Calculated properties

rhombohedral ordered GeS₀.₅Te₀.₅(112̄0) surface in R3m, 10.0 Å film | GGA-PBEsol | average nearest-neighbor distance ⟨d_NN⟩ 2.505 Å | z_max − z_min of the slab's atomic positions 8.172 Å
hexagonal InMo₃Se₃(0001) surface in P6₃/m, 4.5 Å film | LDA | average nearest-neighbor distance ⟨d_NN⟩ 2.548 Å | z_max − z_min of the slab's atomic positions 2.394 Å | shortest interatomic contact 2.493 Å
rhombohedral Sb in R-3m, (11-20) surface, 4.3 Å film | GGA-PBEsol | average nearest-neighbor distance ⟨d_NN⟩ 2.874 Å | z_max − z_min of the slab's atomic positions 1.826 Å | shortest interatomic contact 2.874 Å
Ti2PBr in P-6m2, (11-20) surface, 10.0 Å film | GGA-PBE | average nearest-neighbor distance ⟨d_NN⟩ 2.468 Å | z_max − z_min of the slab's atomic positions 9.803 Å | shortest interatomic contact 2.370 Å
tetragonal ordered MgSn₀.₅Si₀.₅N₂(100) surface in I4̄, 7.1 Å film | GGA-PBEsol | average nearest-neighbor distance ⟨d_NN⟩ 1.855 Å | z_max − z_min of the slab's atomic positions 6.347 Å | shortest interatomic contact 1.709 Å
tetragonal ordered Si₂.₅Ge₁.₅C(100) surface in I4̄m2, 3.6 Å film | GGA-PBE | average nearest-neighbor distance ⟨d_NN⟩ 2.076 Å | z_max − z_min of the slab's atomic positions 5.450 Å | shortest interatomic contact 1.834 Å
rhombohedral ordered Ga₀.₆Al₀.₄As₀.₄Sb₀.₆(112̄0) surface in R3m, 6.4 Å film | GGA-PBE | average nearest-neighbor distance ⟨d_NN⟩ 2.577 Å | z_max − z_min of the slab's atomic positions 4.992 Å | shortest interatomic contact 2.445 Å
Pd4S in P-421c, (100) surface, 10.1 Å film | LDA | average nearest-neighbor distance ⟨d_NN⟩ 2.291 Å | z_max − z_min of the slab's atomic positions 8.908 Å | shortest interatomic contact 2.232 Å
cubic CuY(110) surface in Pm3̄m, 14.7 Å film | GGA-PBE | average nearest-neighbor distance ⟨d_NN⟩ 2.890 Å | z_max − z_min of the slab's atomic positions 12.42 Å | shortest interatomic contact 2.840 Å
O₂Ti-II(100) surface, 4.6 Å film | GGA-PBE | average nearest-neighbor distance ⟨d_NN⟩ 1.796 Å | z_max − z_min of the slab's atomic positions 4.362 Å | shortest interatomic contact 1.783 Å
orthorhombic CuS₂(100) surface in Pnnm, 11.8 Å film | GGA-PBE | average nearest-neighbor distance ⟨d_NN⟩ 2.155 Å | z_max − z_min of the slab's atomic positions 11.09 Å | shortest interatomic contact 2.045 Å
Mo₂ReS₈V, free-standing 2D crystal | GGA-PBE | average nearest-neighbor distance ⟨d_NN⟩ 2.375 Å | thickness d from the bottommost to the topmost atom 3.122 Å | a 6.318 Å | length of lattice vector b 10.93 Å | mean interatomic distance between molybdenum and its 6 nearest neighbouring atoms 2.405 Å | mean interatomic distance between vanadium and its 6 nearest neighbouring atoms 2.361 Å
cubic CdTe(110) surface, 6.9 Å film | GGA-PBEsol | average nearest-neighbor distance ⟨d_NN⟩ 2.768 Å | z_max − z_min of the slab's atomic positions 4.965 Å | shortest interatomic contact 2.755 Å
Li3Zn2SbO6 in C2/m, (010) surface, 13.7 Å film | GGA-PBE | average nearest-neighbor distance ⟨d_NN⟩ 2.035 Å | z_max − z_min of the slab's atomic positions 11.97 Å | shortest interatomic contact 1.930 Å
monoclinic ordered GeS₀.₅Se₀.₅ in P2₁/m, free-standing 2D crystal, 4 layers | rVV10 | average nearest-neighbor distance ⟨d_NN⟩ 2.515 Å | thickness d from the bottommost to the topmost atom 19.31 Å | mean interlayer spacing ⟨d⟩ 5.536 Å
monoclinic Al₉NbTa₂(100) surface in C2/m, 6.8 Å film | LDA | average nearest-neighbor distance ⟨d_NN⟩ 2.638 Å | z_max − z_min of the slab's atomic positions 4.989 Å | shortest interatomic contact 2.597 Å
B₂Nb, (112̄0)-cut slab, about 9 Å thick, with Hf for the outermost Nb | GGA-PBEsol | average nearest-neighbor distance ⟨d_NN⟩ 1.977 Å | thickness d from the bottommost to the topmost atom 7.880 Å | substituent–host nearest-neighbor distance in the film 2.455 Å
monoclinic Hf₂S₅SeZr in Cm, free-standing 2D crystal, 1 layer | PBE+D3(BJ) | average nearest-neighbor distance ⟨d_NN⟩ 2.553 Å | thickness d from the bottommost to the topmost atom 3.114 Å | a 3.643 Å | length of lattice vector b 18.91 Å
delta′-NTi₂(001) surface, 11.0 Å film | GGA-PBEsol | average nearest-neighbor distance ⟨d_NN⟩ 2.038 Å | z_max − z_min of the slab's atomic positions 9.012 Å | shortest interatomic contact 2.002 Å
Tl2ZnGeSe4 in I-42m, (100) surface, 7.9 Å film | GGA-PBEsol | average nearest-neighbor distance ⟨d_NN⟩ 2.592 Å | z_max − z_min of the slab's atomic positions 6.520 Å | shortest interatomic contact 2.355 Å
tetragonal C₅TaZr₄(110) surface in I4/mmm, 9.2 Å film | GGA-PBEsol | average nearest-neighbor distance ⟨d_NN⟩ 2.236 Å | z_max − z_min of the slab's atomic positions 7.035 Å | shortest interatomic contact 2.070 Å
trigonal C₂NTa₆(112̄0) surface in P312, 10.8 Å film | GGA-PBE | average nearest-neighbor distance ⟨d_NN⟩ 2.120 Å | z_max − z_min of the slab's atomic positions 9.458 Å | shortest interatomic contact 2.026 Å
monoclinic GeN₂OSi(010) surface in Cc, 5.6 Å film | GGA-PBEsol | average nearest-neighbor distance ⟨d_NN⟩ 1.676 Å | z_max − z_min of the slab's atomic positions 4.344 Å | shortest interatomic contact 1.624 Å
orthorhombic Al₂NiPt(100) surface in Pmn2₁, 6.2 Å film | GGA-PBEsol | average nearest-neighbor distance ⟨d_NN⟩ 2.448 Å | z_max − z_min of the slab's atomic positions 4.131 Å | shortest interatomic contact 2.398 Å